{"compound": "Y5Al3C4", "space_group": "P4/mbm", "system": "Si substituting for C (next to 1 Al), 1 in 16", "method": "HISS", "density of states within about 0.4 eV of the Fermi energy [states/eV per atom]": 0.207}
{"compound": "InVO4-V", "system": "Zn substituting for In, 1 out of 4", "method": "DFT (PBEsol)", "ΔE_sub [eV]": 2.21}
{"compound": "LaAlNb2O8", "space_group": "P2, No. 3", "method": "DFT (PBEsol)", "formation enthalpy [eV/atom]": -2.98}
{"compound": "Y3Rh2AuIn3", "space_group": "P-62m, No. 189", "system": "Cd substituting for In, 5.56% Cd-doped", "method": "WC", "density of states within about 0.4 eV of the Fermi energy [states/eV per atom]": 0.637}
{"compound": "AsP", "space_group": "P21/m, No. 11", "system": "Pb substituting for As, 1 out of 16", "method": "TASK", "density of states within about 0.4 eV of the Fermi energy [states/eV per atom]": 0.092}
{"compound": "WRu3CoSi5", "space_group": "P4mm", "method": "r2SCAN+rVV10", "atomic volume [A^3/atom]": 12.2}
{"compound": "YTlGeBr6", "space_group": "P312, No. 149", "system": "neutral Tl self-interstitial, supercell size: 27 atoms", "method": "DFT (PBEsol)", "remark": "doubtful: the moment doesn't fit the electron count, so bands are partly filled on this k-mesh", "total spin magnetic moment of the cell [μ_B]": 0.750, "largest local spin magnetic moment μ_spin [μ_B]": 0.134}
{"compound": "KIn2ClBr2", "space_group": "I4/mmm, No. 139", "method": "HLE16", "electron effective mass m* [m_e]": 0.45}